{"compound": "Mg4O7Zn3", "space_group": "I4/mmm", "method": "GGA-PBEsol", "elastic constant C13 [GPa]": 119.9, "elastic constant C33 [GPa]": 273.0, "elastic constant C44 [GPa]": 112.5, "Poisson's ratio (Hill average)": 0.259}
{"compound": "Rb2AgAuH6", "space_group": "I4/mmm", "method": "GGA-PBEsol", "elastic constant C13 [GPa]": 12.95, "elastic constant C33 [GPa]": 30.09, "elastic constant C44 [GPa]": 14.73, "Poisson's ratio (Hill average)": 0.222, "longitudinal speed of sound in a polycrystal [km/s]": 2.514, "transverse speed of sound in a polycrystal [km/s]": 1.502}
{"compound": "In5P4As", "space_group": "I-4", "method": "GGA-PBEsol", "elastic constant C13 [GPa]": 52.08, "elastic constant C33 [GPa]": 93.00, "elastic constant C44 [GPa]": 42.20, "Poisson's ratio (Hill average)": 0.293, "Vickers hardness (empirical estimate) [GPa]": 4.763, "longitudinal speed of sound in a polycrystal [km/s]": 4.654}
{"compound": "Ru3Si2V", "space_group": "P4/mmm", "method": "GGA-PBEsol", "elastic constant C13 [GPa]": 196.9, "elastic constant C33 [GPa]": 427.8, "elastic constant C44 [GPa]": 111.7, "Poisson's ratio (Hill average)": 0.304, "longitudinal speed of sound in a polycrystal [km/s]": 6.999, "transverse speed of sound in a polycrystal [km/s]": 3.714}
{"compound": "NiAuIn2", "space_group": "P-3m1", "method": "GGA-PBEsol", "elastic constant C13 [GPa]": 74.85, "elastic constant C33 [GPa]": 201.3, "elastic constant C44 [GPa]": 41.18, "Poisson's ratio (Hill average)": 0.373, "longitudinal speed of sound in a polycrystal [km/s]": 3.651, "transverse speed of sound in a polycrystal [km/s]": 1.641}
{"compound": "BaB2GeO6", "space_group": "R-3", "method": "HSE12", "elastic constant C13 [GPa]": 85.94, "elastic constant C33 [GPa]": 124.7, "elastic constant C44 [GPa]": 35.74, "Poisson's ratio (Hill average)": 0.309}
{"compound": "Al3Fe2Pt", "space_group": "P4/mmm", "method": "GGA-PBEsol", "elastic constant C13 [GPa]": 150.8, "elastic constant C33 [GPa]": 316.2, "elastic constant C44 [GPa]": 127.2, "largest spin moment on one atom [μB]": 0.283, "Poisson's ratio (Hill average)": 0.308}
{"compound": "AgCo3Ni2", "space_group": "P-6m2", "method": "GGA-PBEsol", "elastic constant C13 [GPa]": 116.9, "elastic constant C33 [GPa]": 346.7, "elastic constant C44 [GPa]": 57.07, "largest spin moment on one atom [μB]": 1.740, "Poisson's ratio (Hill average)": 0.327, "longitudinal speed of sound in a polycrystal [km/s]": 5.620}
{"compound": "Sc2SeTe", "space_group": "P-6m2", "method": "GGA-PBEsol", "elastic constant C13 [GPa]": 70.05, "elastic constant C33 [GPa]": 135.9, "elastic constant C44 [GPa]": 73.05, "Poisson's ratio (Hill average)": 0.261, "longitudinal speed of sound in a polycrystal [km/s]": 4.999, "transverse speed of sound in a polycrystal [km/s]": 2.843}
{"compound": "HgMgS4Zn2", "space_group": "R3m", "method": "GGA-PBEsol", "elastic constant C13 [GPa]": 44.83, "elastic constant C33 [GPa]": 120.1, "elastic constant C44 [GPa]": 18.52, "Poisson's ratio (Hill average)": 0.347, "longitudinal speed of sound in a polycrystal [km/s]": 4.543, "transverse speed of sound in a polycrystal [km/s]": 2.200}
{"compound": "As4Cu3MnSr2", "space_group": "P-4m2", "method": "GGA-PBEsol", "remark": "not the ground state", "elastic constant C13 [GPa]": 59.19, "elastic constant C33 [GPa]": 125.3, "elastic constant C44 [GPa]": 53.68, "largest spin moment on one atom [μB]": 3.694, "Poisson's ratio (Hill average)": 0.276}
{"compound": "Mg2SSe5Zn4", "space_group": "P3m1", "method": "GGA-PBEsol", "elastic constant C13 [GPa]": 37.71, "elastic constant C33 [GPa]": 111.5, "elastic constant C44 [GPa]": 16.06, "Poisson's ratio (Hill average)": 0.338}